{"formula": "FeMn3Ti4", "sg": "No. 139", "xc": "PBEsol", "density of states within about 0.4 eV of the Fermi energy [states/eV per atom]": 1.057}
{"formula": "Sc5GeTe4", "sg": "I4/m", "xc": "r²SCAN", "ΔE_f [eV atom⁻¹]": -1.3}